Computed values

Task: estimate the r²SCAN result for magnesium- and titanium-codoped wurtzite AlN, with 8.33% and 8.33% of cation sites occupied, respectively ((0001) film, biaxial strain ε = -3%, one Al40Mg4Ti4N48 quasirandom cell, no domain walls) (remark: not checked against measurements).
Answer: C11 416 GPa, C12 180 GPa, C13 119 GPa, C33 397 GPa and C44 97 GPa

Task: estimate the r2SCAN+rVV10 result for Zn0.67Mg0.33O (wurtzite), Al content 8.33% of cation sites, compensating cation vacancies 4.17% of cation sites (unstressed single-domain crystal, disorder represented by a single Zn26Mg16Al4O48 quasirandom cell) (remark: not checked against measurements).
Answer: C11 199 GPa, C12 115 GPa, C13 102 GPa, C33 150 GPa and C44 42 GPa

Task: estimate the r2SCAN+rVV10 result for polar orthorhombic HfO2 (space group 29) with cation-site Gd at 6.25% and compensating O vacancies on 1.56% of the O sublattice ((111) film with εxx = εyy = +3% in the film plane, one quasirandom Hf30Gd2O63 supercell, monodomain, index 1 for the long axis, index 3 for the polarization direction relative to fluorite) (remark: not checked against measurements).
Answer: C11 208 GPa, C22 346 GPa, C33 349 GPa, C23 89 GPa, C13 37 GPa and C12 59 GPa

Task: estimate the GGA-PBEsol result for polar orthorhombic (Pca21) ZrO2 with N on 3.12% of the anion sites and compensating vacancies on 1.56% of the O sites ((001) film at 0% biaxial strain, Zr32O61N2 cell, single domain, axis 1 the long one and 3 along the polarization as counted from fluorite) (remark: not checked against measurements).
Answer: C11 365 GPa, C22 373 GPa, C33 375 GPa, C23 130 GPa, C13 116 GPa and C12 148 GPa

Q: What does GGA-PBEsol give for wurtzite GaN with Mg on 25% of the cation sites and Ge on 25% of the cation sites (stress-free, one quasi-random Ga24Mg12Ge12N48 cell, single domain) (remark: not checked against measurements)?
A: The C11 is 293 GPa, the C12 is 114 GPa, the C13 is 89 GPa, the C33 is 310 GPa and the C44 is 81 GPa.

Q: What does HSE06 give for polar orthorhombic (Pca21) Hf0.5Zr0.5O2 with Eu on 18.8% of the cation sites and compensating vacancies on 4.69% of the O sites (stress-free, one quasi-random Hf13Zr13Eu6O61 cell, single domain, axis 1 the long one and 3 along the polarization as counted from fluorite) (remark: not checked against measurements; the polar phase is strongly distorted; a more distorted form of the stress-free polar phase is lower)?
A: The C11 is 307 GPa, the C22 is 365 GPa, the C33 is 362 GPa, the C23 is 128 GPa, the C13 is 101 GPa and the C12 is 124 GPa.

Q: What does LDA give for polar orthorhombic ZrO2 with Ti substituting for 12.5% of the cations ((001) film with εxx = εyy = +2% in the film plane, one quasirandom Zr28Ti4O64 supercell, monodomain, index 1 for the long axis, index 3 for the polarization direction relative to fluorite) (remark: not checked against measurements)?
A: The C11 is 228 GPa, the C22 is 348 GPa, the C33 is 340 GPa, the C23 is 107 GPa, the C13 is 68 GPa and the C12 is 65 GPa.

Q: What does GGA-PBEsol give for wurtzite Al0.75Sc0.25N with La on 16.7% of the cation sites ((0001) film at -2% biaxial strain, one quasi-random Al28Sc12La8N48 cell, single domain) (remark: not checked against measurements)?
A: The C11 is 209 GPa, the C12 is 132 GPa, the C13 is 116 GPa, the C33 is 232 GPa and the C44 is 50 GPa.

Q: What does LDA give for the wurtzite polymorph of AlN with P substituting for 8.33 of every 100 anions (relaxed lattice, Al48P4N44 simulation cell, single ferroelectric domain) (remark: not checked against measurements)?
A: The C11 is 356 GPa, the C12 is 136 GPa, the C13 is 101 GPa, the C33 is 349 GPa and the C44 is 102 GPa.

Q: What does GGA-PBEsol give for polar orthorhombic (Pca21) ZrO2 with Ce on 12.5% of the cation sites ((001) film at -2% biaxial strain, one quasi-random Zr28Ce4O64 cell, single domain, axis 1 the long one and 3 along the polarization as counted from fluorite) (remark: not checked against measurements)?
A: The C11 is 397 GPa, the C22 is 376 GPa, the C33 is 398 GPa, the C23 is 152 GPa, the C13 is 144 GPa and the C12 is 185 GPa.

Task: estimate the GGA-PBEsol result for zinc- and molybdenum-codoped wurtzite AlN, with 12.5% and 4.17% of cation sites occupied, respectively (unstressed single-domain crystal, disorder represented by a single Al40Zn6Mo2N48 quasirandom cell) (remark: not checked against measurements; the gap is narrow, which makes responses unsure).
Answer: C11 338 GPa, C12 133 GPa, C13 108 GPa, C33 298 GPa and C44 94 GPa

Task: estimate the r2SCAN+rVV10 result for wurtzite GaN with Si on 12.5% of the cation sites and compensating vacancies on 4.17% of the cation sites (stress-free, one quasi-random Ga40Si6N48 cell, single domain) (remark: not checked against measurements).
Answer: C11 352 GPa, C12 128 GPa, C13 93 GPa, C33 384 GPa and C44 95 GPa

Q: What does r2SCAN+rVV10 give for polar orthorhombic Hf0.5Zr0.5O2 (space group 29) with cation-site Zn at 3.12% and compensating O vacancies on 1.56% of the O sublattice (cell and ions relaxed to zero stress, single Zr16Hf15ZnO63 SQS cell, single-domain state, 1 along the long axis, 3 along P measured from the fluorite phase) (remark: not checked against measurements)?
A: The C11 is 368 GPa, the C22 is 385 GPa, the C33 is 385 GPa, the C23 is 128 GPa, the C13 is 112 GPa and the C12 is 142 GPa.

Task: estimate the GGA-PBEsol result for polar orthorhombic Hf0.5Zr0.5O2 (space group 29) with cation-site Y at 12.5% and compensating O vacancies on 3.12% of the O sublattice ((001) film with εxx = εyy = 0% in the film plane, one quasirandom Hf14Zr14Y4O62 supercell, monodomain, index 1 for the long axis, index 3 for the polarization direction relative to fluorite) (remark: not checked against measurements).
Answer: C11 323 GPa, C22 367 GPa, C33 371 GPa, C23 130 GPa, C13 114 GPa and C12 140 GPa

Q: What does HSE06 give for polar orthorhombic (Pca21) ZrO2 with N on 3.12% of the anion sites and compensating vacancies on 1.56% of the O sites (stress-free, Zr32O61N2 cell, single domain, axis 1 the long one and 3 along the polarization as counted from fluorite) (remark: not checked against measurements)?
A: The C11 is 358 GPa, the C22 is 400 GPa, the C33 is 405 GPa, the C23 is 134 GPa, the C13 is 106 GPa and the C12 is 139 GPa.

Q: What does LDA give for zinc- and germanium-codoped wurtzite AlN, with 4.17% and 4.17% of cation sites occupied, respectively (unstressed single-domain crystal, disorder represented by a single Al44Zn2Ge2N48 quasirandom cell) (remark: not checked against measurements)?
A: The C11 is 389 GPa, the C12 is 142 GPa, the C13 is 111 GPa, the C33 is 373 GPa and the C44 is 112 GPa.